First-principles data

At the r2SCAN level, the (110) surface of MgSn2 (C2/m) (6.1 Å film) shows a vacuum work function of 3.83 eV. At the PBEsol+DMFT level, a neutral Vac_Ir center (site 2 of 3) in trigonal CoIr2Sc3 (P-3m1, #164) (36-atom cell) shows a maximum long-time d-shell magnetic moment in the paramagnetic phase of 0.334 μ_B and a largest instantaneous d-electron local moment of 1.468 μ_B.